Compound  Space group  Functional  Result
BeAlB  F-43m  DFT (r2SCAN)  formation energy -0.09 eV/atom
Fe3Co2Ir3  P4mm  DFT (r2SCAN)  density 13.78 g/cm³; energy above competing phases 68 meV/atom; cohesive energy 5.70 eV/atom; states at Fermi level 0.49 per eV per atom